{"formula": "Si-N bond scission by aqueous H3PO4 in Si(NH2)(OH)2-NH2 (a model cluster for Si3N4)", "case": "with 3 extra explicit water molecules and 1 M etchant, via an associative route", "xc": "PBE0-D3(BJ)/SMD//B3LYP-D4", "remark": "this method missed its lab check; in ωB97M-V/SMD it lies below a neighboring minimum, so is no barrier from that side", "Gibbs free energy of the second transition state (H transfer) relative to the separated reactants at 25 °C [kJ/mol]": -33.3}